{"formula": "In2PaNbO8", "sg": "Cmmm", "xc": "r²SCAN", "average net Bader charge per In atom [e]": 2.03, "average net Bader charge per Pa atom [e]": 2.99, "average net Bader charge per Nb atom [e]": 2.89, "average net Bader charge per O atom [e]": -1.24}
{"formula": "CH6Br3MnP", "sg": "P1", "xc": "r2SCAN+rVV10", "average net Bader charge per Mn atom [e]": 1.31, "average net Bader charge per C atom [e]": -0.79, "average net Bader charge per P atom [e]": 2.69, "average net Bader charge per H atom [e]": -0.19, "average net Bader charge per Br atom [e]": -0.70}
{"formula": "Sr2MgAu3In4", "sg": "P-4m2", "xc": "r²SCAN", "average net Bader charge per Sr atom [e]": 1.42, "average net Bader charge per Mg atom [e]": 1.43, "average net Bader charge per Au atom [e]": -1.28, "average net Bader charge per In atom [e]": -0.10}
{"formula": "Ca2Zn3Ge", "sg": "Pmc2_1", "xc": "r²SCAN", "average net Bader charge per Ca atom [e]": 1.36, "average net Bader charge per Zn atom [e]": -0.50, "average net Bader charge per Ge atom [e]": -1.22}
{"formula": "BaAu2GaSn", "sg": "I-4m2", "xc": "r²SCAN", "average net Bader charge per Ba atom [e]": 1.34, "average net Bader charge per Au atom [e]": -1.00, "average net Bader charge per Ga atom [e]": 0.29, "average net Bader charge per Sn atom [e]": 0.37}
{"formula": "Sc2AlSnC", "sg": "P4/mmm", "xc": "r²SCAN", "average net Bader charge per Sc atom [e]": 1.54, "average net Bader charge per Al atom [e]": 1.57, "average net Bader charge per Sn atom [e]": -1.82, "average net Bader charge per C atom [e]": -2.82}
{"formula": "CrB3", "sg": "R-3m", "xc": "r²SCAN", "average net Bader charge per Cr atom [e]": 1.15, "average net Bader charge per B atom [e]": -0.38}
{"formula": "MgIn2Bi2", "sg": "Cm", "xc": "r2SCAN+rVV10", "average net Bader charge per Mg atom [e]": 1.46, "average net Bader charge per In atom [e]": 0.20, "average net Bader charge per Bi atom [e]": -0.93}
{"formula": "Sc4Ir3Ga", "sg": "P4/mmm", "xc": "r²SCAN", "average net Bader charge per Sc atom [e]": 1.60, "average net Bader charge per Ir atom [e]": -1.87, "average net Bader charge per Ga atom [e]": -0.80}
{"formula": "Mg6IrPt2", "sg": "P-3m1", "xc": "r²SCAN", "average net Bader charge per Mg atom [e]": 1.53, "average net Bader charge per Ir atom [e]": -2.30, "average net Bader charge per Pt atom [e]": -3.45}
{"formula": "tsumgallite (GaO(OH))", "xc": "r²SCAN", "average net Bader charge per Ga atom [e]": 2.02, "average net Bader charge per O atom [e]": -1.33, "average net Bader charge per H atom [e]": 0.64}
{"formula": "YScNiRh", "sg": "F-43m", "xc": "r²SCAN", "average net Bader charge per Y atom [e]": 1.56, "average net Bader charge per Sc atom [e]": 1.52, "average net Bader charge per Ni atom [e]": -1.21, "average net Bader charge per Rh atom [e]": -1.87}
{"formula": "Ag2Mo2O7", "sg": "P-1", "xc": "r²SCAN", "average net Bader charge per Ag atom [e]": 0.80, "average net Bader charge per Mo atom [e]": 2.76, "average net Bader charge per O atom [e]": -1.02}
{"formula": "BiAlO3", "sg": "R-3c", "xc": "r²SCAN", "average net Bader charge per Bi atom [e]": 1.98, "average net Bader charge per Al atom [e]": 2.60, "average net Bader charge per O atom [e]": -1.53}
{"formula": "BaMo3Te3", "sg": "P6_3/m", "xc": "r2SCAN+rVV10", "average net Bader charge per Ba atom [e]": 1.37, "average net Bader charge per Mo atom [e]": 0.42, "average net Bader charge per Te atom [e]": -0.87}
{"formula": "CaCu2S2", "sg": "P-3m1", "xc": "r²SCAN", "average net Bader charge per Ca atom [e]": 1.47, "average net Bader charge per Cu atom [e]": 0.47, "average net Bader charge per S atom [e]": -1.20}
{"formula": "Y5Sn3S", "sg": "P6_3/mcm", "xc": "r²SCAN", "average net Bader charge per Y atom [e]": 1.58, "average net Bader charge per Sn atom [e]": -2.11, "average net Bader charge per S atom [e]": -1.56}
{"formula": "MnRu6Si5", "sg": "Cmmm", "xc": "r²SCAN", "average net Bader charge per Mn atom [e]": 0.84, "average net Bader charge per Ru atom [e]": -0.78, "average net Bader charge per Si atom [e]": 0.76}
{"formula": "Sr3Mg2Zn", "sg": "P4/mmm", "xc": "r²SCAN", "average net Bader charge per Sr atom [e]": 1.16, "average net Bader charge per Mg atom [e]": -1.03, "average net Bader charge per Zn atom [e]": -1.42}
{"formula": "Sr2MnInS5", "sg": "Cmc2_1", "xc": "r²SCAN", "average net Bader charge per Sr atom [e]": 1.55, "average net Bader charge per Mn atom [e]": 1.32, "average net Bader charge per In atom [e]": 1.33, "average net Bader charge per S atom [e]": -1.15}
{"formula": "Th2PuP3", "sg": "Immm", "xc": "r²SCAN", "average net Bader charge per Th atom [e]": 1.95, "average net Bader charge per Pu atom [e]": 1.49, "average net Bader charge per P atom [e]": -1.79}
{"formula": "HfMn6Ga2Sn4", "sg": "P6/mmm", "xc": "r²SCAN", "average net Bader charge per Hf atom [e]": 1.41, "average net Bader charge per Mn atom [e]": 0.28, "average net Bader charge per Ga atom [e]": -0.75, "average net Bader charge per Sn atom [e]": -0.41}
{"formula": "YZnAl4", "sg": "Cmcm", "xc": "r²SCAN", "average net Bader charge per Y atom [e]": 1.48, "average net Bader charge per Zn atom [e]": -1.80, "average net Bader charge per Al atom [e]": 0.08}
{"formula": "Pd9PtAl2", "sg": "P4/mmm", "xc": "r²SCAN", "average net Bader charge per Pd atom [e]": -0.37, "average net Bader charge per Pt atom [e]": -0.25, "average net Bader charge per Al atom [e]": 1.80}
{"formula": "Ac2PuO6", "sg": "Pnnm", "xc": "r2SCAN+U", "average net Bader charge per Ac atom [e]": 2.32, "average net Bader charge per Pu atom [e]": 2.65, "average net Bader charge per O atom [e]": -1.22}
{"formula": "Y3Al2Sn4", "sg": "C2/m", "xc": "r²SCAN", "average net Bader charge per Y atom [e]": 1.57, "average net Bader charge per Al atom [e]": 0.62, "average net Bader charge per Sn atom [e]": -1.49}
{"formula": "AgCr(SeO3)2", "sg": "Pna21", "xc": "r2SCAN+U", "average net Bader charge per Ag atom [e]": 0.72, "average net Bader charge per Cr atom [e]": 1.93, "average net Bader charge per Se atom [e]": 2.06, "average net Bader charge per O atom [e]": -1.13}
{"formula": "Pd3AuSn2", "sg": "P-3m1", "xc": "r²SCAN", "average net Bader charge per Pd atom [e]": -0.38, "average net Bader charge per Au atom [e]": -0.37, "average net Bader charge per Sn atom [e]": 0.75}
{"formula": "VMoPt4", "sg": "Pmmm", "xc": "r²SCAN", "average net Bader charge per V atom [e]": 1.30, "average net Bader charge per Mo atom [e]": 1.09, "average net Bader charge per Pt atom [e]": -0.60}
{"formula": "Pd4AuIn3", "sg": "P4/mmm", "xc": "r²SCAN", "average net Bader charge per Pd atom [e]": -0.44, "average net Bader charge per Au atom [e]": -0.36, "average net Bader charge per In atom [e]": 0.71}
{"formula": "Rb3MgH5", "sg": "I4/mcm", "xc": "r²SCAN", "average net Bader charge per Rb atom [e]": 0.80, "average net Bader charge per Mg atom [e]": 1.60, "average net Bader charge per H atom [e]": -0.80}
{"formula": "LaCoNb2N4", "sg": "Cmcm", "xc": "r²SCAN", "average net Bader charge per La atom [e]": 1.78, "average net Bader charge per Co atom [e]": 0.53, "average net Bader charge per Nb atom [e]": 2.10, "average net Bader charge per N atom [e]": -1.63}